| Crystal | Symmetry | Functional | Result |
|---|---|---|---|
| Ag2SSe3SnSr | P1 | r2SCAN+rVV10 | hole mass 20° off [101] 0.27 m0; hole mass 20° off [110] 0.31 m0; hole mass 3° off [011] 0.92 m0 |
| IrP3O9 | P-1 | r²SCAN | K0 26 GPa |
| O8Rb3SnTl3 | R-3m | r2SCAN + SOC | electronic band gap at the r2SCAN+SOC level 1.43 eV |
| MgPt5Si | P4/mmm | r²SCAN | volume per atom 15.4 Å³ per atom |
| CrO8SbSc2 | Cmmm | r2SCAN + SOC | orbital magnetic moment of chromium with spins along the b axis -0.012 μB; local orbital moment on Cr for spin quantisation along the c axis -0.015 μB |
| VPd5 | Cmmm | r²SCAN | DOS at the Fermi level 1.03 per eV per atom |
| Co9MgSc2 | R-3m | r²SCAN | mean Sc Bader volume 10.6 Å³; mean Mg Bader volume 6.0 Å³; mean Co Bader volume 14.7 Å³ |
| AgCr2O8Pm | I-4m2 | r²SCAN | volume per atom 14.0 Å³ per atom |